Formula & Symmetry & Case & Method & Result & experimental value \\
\hline
HfTaNi$_4$Si$_4$ & Cmmm & - & DFT-r2SCAN & lowest zone-centre optic mode frequency (negative when imaginary) 98.31 cm^-1 & - \\
CsIBr$_2$ & R$\bar{3}$m & - & PBEsol+D4 & lowest zone-centre optic mode frequency (negative when imaginary) 44.50 cm^-1; average electronic part of the relative permittivity 4.166; n$_{avg}$ (long-wavelength limit, mean over directions) 2.041; signed birefringence (n$_ε$ − n$_ω$) 0.639 & - \\
Fe3Al & Fm-3m & +1% biaxial strain in the (001) plane & MEAM (force field) & lowest zone-centre optic mode frequency (negative when imaginary) 224.4 cm^-1 & - \\
LiCa2AgF6 & R3 & - & DFT-r2SCAN & lowest zone-centre optic mode frequency (negative when imaginary) 59.19 cm^-1; average electronic part of the relative permittivity 2.264; n$_{avg}$ (long-wavelength limit, mean over directions) 1.505; signed birefringence (n$_ε$ − n$_ω$) -0.007 & - \\
Rb$_2$PdAsP & P2$_1$/m & -1.2% isotropic strain within the (001) plane & DFT-PBEsol & lowest zone-centre optic mode frequency (negative when imaginary) 53.71 cm^-1 & - \\
scheelite-type HfSiO$_4$ & - & -2.4% isotropic strain within the (110) plane & DFT-PBEsol & lowest zone-centre optic mode frequency (negative when imaginary) 149.9 cm^-1; average electronic part of the relative permittivity 4.371; n$_{avg}$ (long-wavelength limit, mean over directions) 2.091 & unstrained HfSiO4 (phase not stated): electronic permittivity 3.8 \\
MnAlTe & F$\bar{4}$3m & in the MnRhTe lattice & DFT-r2SCAN & lowest zone-centre optic mode frequency (negative when imaginary) 88.52 cm^-1 & - \\
Cd4SSe2Te & P2/m & - & DFT-PBEsol & lowest zone-centre optic mode frequency (negative when imaginary) -47.77 cm^-1 & - \\
Ba$_6$Se$_3$TeS$_2$ & C2/m & - & DFT-HSE06 & lowest zone-centre optic mode frequency (negative when imaginary) 49.53 cm^-1 & - \\
MnCo & Pmma & +1% isotropic strain within the (001) plane & DFT-r2SCAN & lowest zone-centre optic mode frequency (negative when imaginary) 153.8 cm^-1 & - \\
TiIrAuCu & Pmmm & - & PET-OMAD-S (machine-learned potential) & lowest zone-centre optic mode frequency (negative when imaginary) 84.51 cm^-1 & - \\
TiSTe & P$\bar{3}$m1 & -4.5% isotropic strain within the (0001) plane & r2SCAN+rVV10 & lowest zone-centre optic mode frequency (negative when imaginary) 32.80 cm^-1 & - \\
GaGeP & P3m1 & - & PET-OMat-S (machine-learned potential) & lowest zone-centre optic mode frequency (negative when imaginary) 61.22 cm^-1 & - \\
Ba$_4$Cu$_2$AsP & P2/m & - & DFT-PBEsol & lowest zone-centre optic mode frequency (negative when imaginary) 20.57 cm^-1 & - \\
Ca$_6$Se$_3$TeS$_2$ & C2/m & - & DFT-r2SCAN & lowest zone-centre optic mode frequency (negative when imaginary) 74.13 cm^-1 & - \\
VTiWSi6 & P2 & - & PET-OMAD-S (machine-learned potential) & lowest zone-centre optic mode frequency (negative when imaginary) 143.4 cm^-1 & - \\